Simulation summary

Task: estimate the r2SCAN molecular dynamics result for one impact of a neutral 50 eV Ar atom on structurally rearranged model of a-Si₃N₄ with F and NH species (incident at 75° from the normal, on a line that passes 0.80 Å from H 0.7 Å above the top and 1.53 Å from N at the top, slab at 0 K) (remark: one trajectory, not a mean; a learned potential made the glass).
Answer: kinetic energy of the retained atoms at the end of the 289 fs run 6.61 eV, end-of-run PE gain (after 289 fs) 8.61 eV and energy extracted by the damping forces emulating the rest of the solid over the whole 289 fs run 7.51 eV

Q: What does r2SCAN molecular dynamics give for one impact of a neutral 4 eV Xe atom on clean Pt(111) (projectile launched 45° from the normal, aimed to miss one top-layer platinum atom by 1.61 Å and another by 0.84 Å, 0 K substrate) (remark: one trajectory, not a mean)?
A: The kinetic energy of the retained atoms at the end of the 478 fs run is 0.40 eV, the end-of-run PE gain (after 478 fs) is 0.60 eV and the energy extracted by the damping forces emulating the rest of the solid over the whole 478 fs run is 0.27 eV.

Q: What does r2SCAN molecular dynamics give for one impact of a neutral 25 eV O atom on clean (1̄11) surface of monoclinic HfO₂ (at normal incidence, lateral offsets 0.80 Å from O (1.2 Å down from the top) and 1.59 Å from Hf (1.2 Å down from the top), surface at 0 K) (remark: one trajectory, not a mean)?
A: The kinetic energy of the retained atoms at the end of the 258 fs run is 10.01 eV, the end-of-run PE gain (after 258 fs) is 9.70 eV and the energy extracted by the damping forces emulating the rest of the solid over the whole 258 fs run is 5.48 eV.